Simulation summary

Calculations on CdZn3S3Se [R3m] with SevenNet-0 (machine-learned potential) yield a volume of 22 Å³/atom. With GFN1-xTB (tight binding), we obtain for InGaAl2P4 [Amm2] (-0.5% biaxial strain in the (001) plane) a volume of 23 Å³/atom. Calculations on Sc2GaN3 [P3m1] with r2SCAN-L yield a volume of 13 Å³/atom. Calculations on NbTaSi2C4 [P3m1] (-2.4% uniaxial strain along [11-20]) with PET-OMAD-S (machine-learned potential) yield a volume of 12 Å³/atom.